{"formula": "orthorhombic RuMo3V4", "sg": "Pmmm", "xc": "r2SCAN", "elastic modulus c11 [GPa]": 445, "elastic modulus c12 [GPa]": 150, "elastic modulus c13 [GPa]": 143, "elastic modulus c22 [GPa]": 378, "elastic modulus c23 [GPa]": 216, "elastic modulus c33 [GPa]": 386}